First-principles data

compound; symmetry; case; method; mean nearest-neighbour distance [Å]; distance between the top and bottom atomic planes of the slab [Å]; minimum distance between any two atoms [Å]
titanium nickel silicide (TiNiSi2); Pmmn; (100) slab, 5.8 Å thick layer; DFT-PBEsol; 2.330; 4.189; 2.244